{"compound": "ThNBr", "space_group": "No. 129", "system": "native Th interstitial (Thᵢ)", "method": "DD-RSH-CAM", "(-/0) level relative to the valence band maximum [eV]": 3.37, "(-/0) level's depth below the conduction band minimum [eV]": 0.78, "(2-/-) level relative to the valence band maximum [eV]": 3.75, "(2-/-) level's depth below the conduction band minimum [eV]": 0.41}
{"compound": "CaGaO₄B", "space_group": "No. 37", "system": "missing B atom (v_B), in the growth that favours it most", "method": "r2SCAN with HSE06 band edges", "charge-state -3 formation energy (E_F at the VB maximum) [eV]": 15.66}
{"compound": "BaCo2(AsO4)2", "space_group": "R-3", "system": "neutral O vacancy, site 6c at 0 0 0.35, O-rich", "method": "r2SCAN+U", "net magnetic moment change Δμ [μB]": 0.0}
{"compound": "SnCs₂I₆(110) slab", "space_group": "No. 225", "system": "terminated by half a plane of I over Cs₂SnI₂, from the bulk band edges", "method": "r2SCAN+rVV10", "electron affinity [eV]": 5.9}
{"compound": "hexagonal NbSi₂(101̄1) slab", "system": "terminated by half a plane of Si over Si", "method": "r2SCAN meta-GGA", "WF [eV]": 4.7, "observed": "NbSi2 (P6222): work function = 4.18 eV (298 K)"}
{"compound": "La3AlO6", "space_group": "Cmc21", "system": "(110) surface, ending in O over La and O", "method": "r2SCAN meta-GGA", "calculated E_g,surf [eV]": 3.58}
{"compound": "α-Al₂O₃", "system": "Ca-on-Al substitution next to a Cu interstitial defect (Ca_Al–Cuᵢ)", "method": "PBE0", "remark": "the host may rearrange around Ca_Al–Cu_i(-2); the host may rearrange around Cu_i(-1)", "complex binding energy (positive if bound) for (Ca_Al–Cuᵢ)²⁻ formed from Ca_Al⁻ + Cuᵢ⁻ [eV]": 0.36}
{"compound": "In₂CdGeAs₄(101) slab", "space_group": "No. 121", "system": "terminated by half a plane of Cd over As, from the bulk band edges", "method": "r2SCAN+rVV10", "electron affinity [eV]": 4.7}